N on O's site in amorphous In-Ga oxide (In:Ga = 1:5), at an O site originally bonded to Ga at 1.85 Å, Ga at 1.90 Å, Ga at 1.91 Å by HSE06 (relaxed in HSE06) (remark: a learned potential made the glass; not checked against measurements, and a related check on crystals missed; one site in one model) -> (+/0) level's depth below the conduction band minimum 1.39 eV, (0/-) level's depth below the conduction band minimum 1.93 eV, (+/-) level relative to the valence band maximum 1.66 eV, (+/0) level relative to the valence band maximum 1.93 eV, (0/-) level relative to the valence band maximum 1.39 eV
N on O's site in amorphous InGaZnO4 of low density (5.53 g/cm³), at an O site originally bonded to Ga at 1.86 Å, Zn at 1.94 Å, In at 2.32 Å, In at 2.40 Å by DFT-HSE06 (remark: a learned potential made the glass; not checked against measurements, and a related check on crystals missed; a single hole may be bound too weakly; one site in one model) -> (+/0) level's depth below the conduction band minimum 1.04 eV, (0/-) level's depth below the conduction band minimum 1.08 eV, (+/0) level relative to the valence band maximum 1.57 eV, (0/-) level relative to the valence band maximum 1.52 eV
N on O's site in amorphous In-Ga-Zn oxide (In:Ga:Zn = 3:1:2), at an O site originally bonded to Zn at 1.94 Å, Ga at 1.95 Å, Zn at 2.06 Å, In at 2.24 Å by DFT-r2SCAN (remark: a learned potential made the glass; not checked against measurements, and a related check on crystals missed; a single hole may be bound too weakly; one site in one model; may include the glass's own relaxation) -> (+/0) level's depth below the conduction band minimum 0.39 eV, (0/-) level's depth below the conduction band minimum 0.75 eV, (+/0) level relative to the valence band maximum 0.59 eV, (0/-) level relative to the valence band maximum 0.23 eV
nitrogen substituting for oxygen in amorphous indium gallium oxide with In:Ga = 3:1, at the oxygen site bound to gallium at 1.89 and 1.98 Å and to indium at 2.15 and 2.45 Å prior to defect formation by DFT-r2SCAN (remark: a learned potential made the glass; not checked against measurements, and a related check on crystals missed; the RPA puts such levels lower in energy; one site in one model) -> (+/-) level's depth below the conduction band minimum 0.22 eV
self-trapped holes (a peroxide at charge +2) in amorphous In-Ga-Zn oxide (In:Ga:Zn = 1:4:1), mean over sites at the top of the valence band by HSE06 (relaxed in HSE06) (remark: a learned potential made the glass; not checked against measurements, and a related check on crystals missed) -> (2+/0) level's depth below the conduction band minimum 2.07 eV, (2+/0) level relative to the valence band maximum 0.91 eV, (2+/+) level's depth below the conduction band minimum 1.78 eV, (+/0) level's depth below the conduction band minimum 2.40 eV, (2+/+) level relative to the valence band maximum 1.21 eV, (+/0) level relative to the valence band maximum 0.58 eV
N on O's site in amorphous In-Ga-Zn oxide (In:Ga:Zn = 10:1:1), at an O site originally bonded to Zn at 1.97 Å, In at 2.13 Å, Ga at 2.15 Å, In at 2.21 Å by DFT-r2SCAN (remark: a learned potential made the glass; not checked against measurements, and a related check on crystals missed; the RPA puts such levels lower in energy; one site in one model) -> (+/-) level's depth below the conduction band minimum 0.09 eV
H interstitial in 2:1:3 (In:Ga:Zn) amorphous In-Ga-Zn oxide, sample-averaged by DD-PBE0 (remark: a learned potential made the glass; not checked against measurements; some of its traps are shallow in r2SCAN, and may ionise in a larger cell) -> thermodynamic (+1/-1) level measured downwards from the conduction band minimum, with the site optimized separately for each charge state -0.38 eV
interstitial H in amorphous In-Zn oxide (In:Zn = 2:1), 168-atom sample no. 7 by DFT-r2SCAN (remark: a learned potential made the glass; not checked against measurements; the RPA puts such levels lower in energy) -> conduction band minimum minus the (+1/-1) transition level from the lowest formation energy over sites in each charge state (only the hydride included for -1) -1.34 eV
nitrogen substituting for oxygen in amorphous gallium zinc oxide with Ga:Zn = 5:1, O site, d(Ga–O) = 1.84, 1.92, 1.96 Å in the defect-free cell by HISS (remark: a learned potential made the glass; not checked against measurements, and a related check on crystals missed; a single hole may be bound too weakly; one site in one model) -> (+/0) level's depth below the conduction band minimum 2.49 eV, (0/-) level's depth below the conduction band minimum 1.60 eV, (+/0) level relative to the valence band maximum 2.15 eV, (0/-) level relative to the valence band maximum 3.03 eV
O interstitial in amorphous In-Ga-O (In:Ga = 2:1), site geometry at q = 0: peroxide, O(1)–In 2.12, 2.19 Å, O(2)–In 2.22, 2.25, 2.35 Å by DFT-r2SCAN (remark: a learned potential made the glass; not checked against measurements, and a related check on crystals missed; a single hole may be bound too weakly; one site in one model) -> (0/-) level's depth below the conduction band minimum 0.21 eV, (-/2-) level's depth below the conduction band minimum 1.06 eV, (0/-) level relative to the valence band maximum 1.32 eV, (-/2-) level relative to the valence band maximum 0.47 eV
N on O's site in amorphous In-Ga-Zn oxide (In:Ga:Zn = 5:1:6), at an O site originally bonded to Ga at 1.83 Å, Zn at 1.90 Å, In at 2.20 Å by DFT-r2SCAN (remark: a learned potential made the glass; not checked against measurements, and a related check on crystals missed; the RPA puts such levels lower in energy; one site in one model) -> (+/-) level's depth below the conduction band minimum -0.09 eV
an O vacancy in amorphous In-Zn oxide (In:Zn = 1:3), 153-atom sample no. 6 by HISS (remark: a learned potential made the glass; not checked against measurements) -> thermodynamic (+2/0) level measured downwards from the conduction band minimum, with the site optimized separately for each charge state -0.19 eV
H interstitial in amorphous Ga-Zn-O (Ga:Zn = 1:2), 156-atom supercell, sample 6 by HISS (remark: a learned potential made the glass; not checked against measurements) -> conduction band minimum minus the (+1/-1) transition level from the lowest formation energy over sites in each charge state (only the hydride included for -1) 0.12 eV, thermodynamic (+1/-1) level measured downwards from the conduction band minimum, with the site optimized separately for each charge state 0.12 eV
O interstitial in amorphous Ga-Zn-O (Ga:Zn = 2:1), site that forms a peroxide in charge state 0, with one O bonded to Ga at 1.86 and 1.92 Å and the other to Ga at 2.04 Å and Zn at 2.11 Å by DFT-r2SCAN (remark: a learned potential made the glass; not checked against measurements, and a related check on crystals missed; the RPA puts such levels lower in energy; one site in one model) -> (0/2-) level's depth below the conduction band minimum 1.55 eV
nitrogen substituting for oxygen in amorphous indium zinc oxide with In:Zn = 1:5, O site originally coordinated by three Zn at 2.02, 2.04 and 2.05 Å and one In at 2.30 Å by HSE06 (relaxed in HSE06) (remark: a learned potential made the glass; not checked against measurements, and a related check on crystals missed; one site in one model) -> (+/0) level's depth below the conduction band minimum 0.30 eV, (0/-) level's depth below the conduction band minimum 0.80 eV, (+/-) level relative to the valence band maximum 1.46 eV, (+/0) level relative to the valence band maximum 1.71 eV, (0/-) level relative to the valence band maximum 1.21 eV
interstitial O in amorphous In-Ga-Zn oxide (In:Ga:Zn = 3:2:1), at a site where it rests at charge 0 as a peroxide ion, with O bonded to In at 2.12 Å, In at 2.18 Å, and O bonded to In at 2.19 Å, In at 2.25 Å by DFT-r2SCAN (remark: a learned potential made the glass; not checked against measurements, and a related check on crystals missed; the RPA puts such levels lower in energy; one site in one model) -> (0/2-) level's depth below the conduction band minimum 0.46 eV